{"compound": "diamond cubic elemental silicon", "space_group": "Fd-3m", "system": "Sc interstitial defect, charge +2, spin 1/2, about C3v symmetry, nucleus: Si with 4 Si at 2.35 to 2.36 Å, 4.55 Å from the atom with the most spin, mean of 3 alike", "method": "r2SCAN on HSE06 geometries", "remark": "rough, as it's sensitive to the k-mesh; the isotropic part lacks core polarization", "Si-29 contact hyperfine constant [MHz]": -10.7, "anisotropic part b of the silicon-29 hyperfine interaction (where A∥ = a + 2b) [MHz]": -0.31}
{"compound": "sinoite (disilicon dinitride oxide)", "system": "substitutional Ti on the Si site, charge -2, spin 1, about C1 symmetry, nucleus: Si with 1 O at 1.64 Å and 3 N at 1.65 to 1.75 Å, 3.07 Å from the atom with the most spin", "method": "PBEsol on HSE06 geometries", "remark": "this charge is never the stable one; the ground state is unsure; the isotropic part lacks core polarization", "Si-29 contact hyperfine constant [MHz]": -34.2, "anisotropic part b of the silicon-29 hyperfine interaction (where A∥ = a + 2b) [MHz]": -0.73}
{"compound": "α-quartz SiO2", "space_group": "P3221", "system": "B on Si's site next to Ge on Si's site, charge +1, spin 1, about C1 symmetry, nucleus: Si with 4 O at 1.59 to 1.69 Å, 1.69 Å from the atom with the most spin", "method": "DD-PBE0 on HSE06 geometries", "remark": "HSE06, which gave the structure, may spread the hole too far; the isotropic part lacks core polarization", "Si-29 contact hyperfine constant [MHz]": 12.4, "anisotropic part b of the silicon-29 hyperfine interaction (where A∥ = a + 2b) [MHz]": -0.40}
{"compound": "beta-trisilicon tetranitride", "space_group": "P63/m", "system": "pair made of substitutional Al on the Si site and a H interstitial defect, charge -1, spin 1/2, about Cs symmetry, nucleus: Si with 4 N at 1.70 to 1.75 Å, 3.0 Å from the atom with the most spin, mean of 2 alike", "method": "PBEsol on HSE06 geometries", "remark": "this charge is never the stable one; the isotropic part lacks core polarization", "Si-29 contact hyperfine constant [MHz]": 1.24, "anisotropic part b of the silicon-29 hyperfine interaction (where A∥ = a + 2b) [MHz]": -0.68}
{"compound": "4H-carborundum", "system": "pair made of substitutional Cl on the C site and a H interstitial defect, 4H polytype, charge +1, spin 1/2, on the quasi-cubic site of C, about C1 symmetry, nucleus: Si with 4 C at 1.89 to 1.90 Å and 1 Si at 2.61 Å, 2.61 Å from the atom with the most spin", "method": "HSE06 hybrid DFT", "remark": "the isotropic part lacks core polarization", "Si-29 contact hyperfine constant [MHz]": -26.9, "anisotropic part b of the silicon-29 hyperfine interaction (where A∥ = a + 2b) [MHz]": -2.17}
{"compound": "zinc-blende SiGe", "space_group": "F-43m", "system": "B on Si's site next to a vacancy of Si, an ordered alloy, charge 0, spin 1/2, about Cs symmetry, nucleus: Si with 4 Ge at 2.40 to 2.41 Å, 2.41 Å from the atom with the most spin, mean of 2 alike", "method": "PBEsol on HSE06 geometries", "remark": "the isotropic part lacks core polarization", "Si-29 contact hyperfine constant [MHz]": -10.5, "anisotropic part b of the silicon-29 hyperfine interaction (where A∥ = a + 2b) [MHz]": -3.86}